Computed values

crystal; space group; system; functional; remark; calculated band gap [eV]; measured
F22Nb4Xe; P1, no. 1; -; HSE06 hybrid DFT; -; 5.20; -
Li2O3Th; Cmmm, no. 65; -; HSE06 hybrid DFT; -; 4.99; -
Ga5AlSb5As; P3m1; -; HSE06 hybrid DFT; -; 0.72; -
Cd6ClHOS5; P21/m, no. 11; -; HSE06+D3; -; 2.34; -
CaN6Nd3Ta2; C2/m, no. 12; -; r2SCAN meta-GGA; 4f levels left out; 0.00; -
AsIn2LiTe2; P-4m2, no. 115; -; HSE06 hybrid DFT; -; 1.30; -
InNbO2; P-6m2, no. 187; -; r²SCAN+rVV10; -; 0.00; -
Ba2TiS4; Pnma; -; HSE06 hybrid DFT; -; 2.98; -
FeSe2; Pa-3, no. 205; -; HSE06 hybrid DFT; -; 1.52; FeSe2 (Pnnm): band gap 0.9 eV
GaK4N4Nb; Pban, no. 50; -; DFT (PBEsol); -; 1.72; -
GaGe2LiN4; I-4, no. 82; -; DD-RSH-CAM with spin-orbit coupling; -; 4.41; -
diamond cubic Sn; -; -; r²SCAN+rVV10; -; 0.00; band gap 0.0 eV (α, 300 K)
BaF4MoO2; P1, no. 1; -; HSE06 hybrid DFT; -; 5.06; -
AsB3P2; P3m1, no. 156; -; r2SCAN meta-GGA; -; 1.02; -
BiMgRb; P4/nmm, no. 129; start: r²SCAN; GW (G0W0 from r²SCAN); -; 1.22; -
BBe2N4P; Pc, no. 7; -; DD-r²SCANH; -; 7.54; -
I5SnY; C2/m, no. 12; -; HSE06 hybrid DFT; -; 3.33; -
Mn4O9Sb2; P3c1, no. 158; -; r²SCAN+U; -; 0.86; -
LaAg3Al4O12; Im-3; -; HSE06 hybrid DFT; -; 2.72; -
Cu6Ge5O14(CO4); P-1; -; r²SCAN+U; -; 2.36; -
Gd7Cu16TaO32; C2; -; HSE06 hybrid DFT; -; 1.33; -
Cr8Ni3Zn; C2/m, no. 12; -; r2SCAN meta-GGA; -; 0.00; -
AgIn3P2Se2; P-4m2, no. 115; -; HSE06+D3; -; 1.06; -
Al2GaN5SiZn; P21, no. 4; -; HSE06 hybrid DFT; -; 4.61; -